Calculated properties

## RbCdCl3 in P63/mmc
PET-MAD-S 1.6 (machine-learned potential) results
remark: doubtful: the cell is unstable against strain in DFT
C11: 31.10 GPa
C12: 11.84 GPa
C13: 8.16 GPa
C33: 38.72 GPa
C44: -4.57 GPa

## AlSnSe in P4/nmm
MACE-MPA-0 (machine-learned potential) results
remark: doubtful: the cell is unstable against strain in DFT
C11: 56.99 GPa
C12: 58.16 GPa
C13: 27.19 GPa
C33: 54.71 GPa
C44: -6.81 GPa

## BaPt2Li4 in I4/mmm
PBEsol results
remark: doubtful: the cell is unstable against strain in DFT
C11: 38.53 GPa
C12: 70.18 GPa
C13: 33.06 GPa
C33: 140.9 GPa
C44: 9.78 GPa

## AuTa2Si in P4/mmm
PET-OMat-S (machine-learned potential) results
remark: doubtful: the cell is unstable against strain in DFT
C11: 236.2 GPa
C12: 170.2 GPa
C13: 151.0 GPa
C33: 248.2 GPa
C44: 78.95 GPa

## Sc2LaSi3 in P4/mmm
PET-OMat-S (machine-learned potential) results
remark: doubtful: the cell is unstable against strain in DFT
C11: 60.97 GPa
C12: 122.9 GPa
C13: 55.08 GPa
C33: 107.5 GPa
C44: 12.59 GPa

## Sr2PdZn in R3m
PET-OMat-S (machine-learned potential) results
C11: 49.80 GPa
C12: 22.05 GPa
C13: -0.31 GPa
C33: 1.08 GPa
C44: 0.05 GPa

## Cu2ScLaO2Te2 in P4mm
MACE-MPA-0 (machine-learned potential) results
remark: doubtful: the cell is unstable against strain in DFT
C11: 126.2 GPa
C12: 34.65 GPa
C13: 41.32 GPa
C33: 79.57 GPa
C44: -48.37 GPa

## HfHgTe2 in R-3m
PET-OMAD-S (machine-learned potential) results
C11: 43.51 GPa
C12: 8.88 GPa
C13: 4.28 GPa
C33: 22.89 GPa
C44: -1.33 GPa

## Cu2BiLaO2Te2 in P4mm
PBEsol results
C11: 142.9 GPa
C12: 48.31 GPa
C13: 53.75 GPa
C33: 87.65 GPa
C44: -6.63 GPa

## CaCu4Sb2 in R-3m
PBEsol results
remark: doubtful: the cell is unstable against strain in DFT
C11: 149.5 GPa
C12: 68.16 GPa
C13: 46.29 GPa
C33: 98.09 GPa
C44: -57.26 GPa

## Cu2TaTi in P-6m2
PET-OMAD-S (machine-learned potential) results
C11: 150.1 GPa
C12: 175.5 GPa
C13: 109.8 GPa
C33: 236.8 GPa
C44: 35.82 GPa

## GaSnAgF6 in P312
PBEsol results
C11: 92.12 GPa
C12: 84.99 GPa
C13: 51.47 GPa
C33: 61.44 GPa
C44: 20.79 GPa

## Pd2Nb3 in I4/mmm
PET-OMat-S (machine-learned potential) results
C11: 314.6 GPa
C12: 97.77 GPa
C13: 117.1 GPa
C33: 292.4 GPa
C44: 65.07 GPa

## SnAuIrHf in I-4m2
PET-OMAD-S (machine-learned potential) results
remark: doubtful: the cell is unstable against strain in DFT
C11: 195.3 GPa
C12: 128.0 GPa
C13: 169.9 GPa
C33: 196.3 GPa
C44: 51.48 GPa

## Sc2LaO4I in P4/mmm
HSE06 results
remark: doubtful: the cell is unstable against strain in DFT
C11: 201.8 GPa
C12: 70.74 GPa
C13: 18.89 GPa
C33: 89.06 GPa
C44: -12.68 GPa

## ZrIrAl in P63/mmc
PBEsol results
remark: doubtful: the cell is unstable against strain in DFT
C11: 165.1 GPa
C12: 266.6 GPa
C13: 102.5 GPa
C33: 284.4 GPa
C44: 30.26 GPa

## HfSi4C5 in P3m1
PBEsol results
remark: doubtful: the cell is unstable against strain in DFT
C11: 317.0 GPa
C12: 193.2 GPa
C13: 74.25 GPa
C33: 478.0 GPa
C44: -1234 GPa

## TaMoC2 in P3m1
MACE-MPA-0 (machine-learned potential) results
remark: doubtful: the cell is unstable against strain in DFT
C11: 245.9 GPa
C12: 309.7 GPa
C13: 162.8 GPa
C33: 355.6 GPa
C44: 82.70 GPa

## SnMo2N in R3m
PET-OMat-S (machine-learned potential) results
remark: doubtful: the cell is unstable against strain in DFT
C11: 167.3 GPa
C12: 122.5 GPa
C13: 100.9 GPa
C33: 194.0 GPa
C44: 10.87 GPa

## Ca2SnGeP4 in I-4
HSE06 results
remark: doubtful: the cell is unstable against strain in DFT
C11: 126.3 GPa
C12: 46.66 GPa
C13: 39.16 GPa
C33: 34.07 GPa
C44: 22.11 GPa

## NiFe2V in R-3m
PBEsol results
remark: doubtful: the cell is unstable against strain in DFT
C11: 264.5 GPa
C12: 188.9 GPa
C13: 90.16 GPa
C33: 388.9 GPa
C44: -28.23 GPa

## Hf3Pt3Ge2C in I-4m2
PET-OMAD-S (machine-learned potential) results
C11: 214.9 GPa
C12: 105.3 GPa
C13: 152.1 GPa
C33: 192.6 GPa
C44: -20.55 GPa

## Al2STe2 in I41md
MACE-MPA-0 (machine-learned potential) results
remark: doubtful: the cell is unstable against strain in DFT
C11: 39.13 GPa
C12: 22.82 GPa
C13: 9.02 GPa
C33: 35.57 GPa
C44: 11.26 GPa

## ZnPtV4 in P4/mmm
PET-OMat-S (machine-learned potential) results
C11: 314.9 GPa
C12: 98.37 GPa
C13: 129.4 GPa
C33: 240.6 GPa
C44: 19.95 GPa